Simulation summary

7L-MoSe2 in the AbA/BcB/CaC/AbA/BcB/CaC/AbA stacking configuration (stacking listed bottom to top, anions in uppercase) was studied in rev-vdW-DF2 with spin-orbit coupling (remark: not checked against measurements), where its projected weight of the highest-energy valence band state on layer 6 from the bottom equals 50 %, its projected weight of the highest-energy valence band state on layer 7 from the bottom equals 20 %, its vacuum-aligned CBM at fractional position 0.56 along Γ→K (top-side vacuum reference) equals -4.559 eV, its fraction of the CBM state localized on layer 1 from the bottom equals 26 %, its fraction of the CBM state localized on layer 2 from the bottom equals 39 % and its fraction of the CBM state localized on layer 3 from the bottom equals 24 %.